Simulation summary

Compound; System; Theory; Remark; Result
V_O–2F complex near the interface of a-SiO2 on a-InGaZnO4; z = 1.2 Å into amorphous InGaZnO4, with z = 0 at interface 2; HSE; "one site in one model; includes a wider rearrangement of the stack; a lower structure may be missing; not checked against measurements"; "ΔE of the passivation reaction with F2 molecules as reference, EF = midgap of a-InGaZnO4 (ΔE < 0 exothermic) -5.58 eV; ΔE for passivation by 2 HF with H2 released, negative if exothermic, EF at mid-gap of a-InGaZnO4 0.23 eV"
V_O–2F complex near the interface of a-HfO2 on a-InGa3Zn2O8; z = 0.1 Å into amorphous HfO2, with z = 0 at interface 2; HSE; "one site in one model; the defect moves or rebonds away from this site; a lower structure may be missing; not checked against measurements"; "ΔE of the passivation reaction with F2 molecules as reference, EF = midgap of a-InGa3Zn2O8 (ΔE < 0 exothermic) -4.01 eV; ΔE for passivation by 2 HF with H2 released, negative if exothermic, EF at mid-gap of a-InGa3Zn2O8 1.80 eV"
Sn on Ga's site with added F near the interface of amorphous Al2O3 on amorphous InGaZnO4; 2.5 Å into the amorphous InGaZnO4 from interface 1; r²SCAN; "one site in one model; includes a wider rearrangement of the stack; not checked against measurements"; "ΔE of the passivation reaction with F2 molecules as reference, EF = midgap of a-InGaZnO4 (ΔE < 0 exothermic) -2.49 eV; defect passivation energy using HF precursor, 1/2 H2 released, mid-gap Fermi level of amorphous InGaZnO4 (negative = energy released) 0.32 eV"
V_O–2F complex near the interface of a-HfO2 on a-In3GaZn2O8; z = 2.9 Å into amorphous In3GaZn2O8, with z = 0 at interface 1; HSE; "one site in one model; includes a wider rearrangement of the stack; a lower structure may be missing; not checked against measurements"; "ΔE of the passivation reaction with F2 molecules as reference, EF = midgap of a-In3GaZn2O8 (ΔE < 0 exothermic) -4.94 eV; ΔE for passivation by 2 HF with H2 released, negative if exothermic, EF at mid-gap of a-In3GaZn2O8 0.87 eV"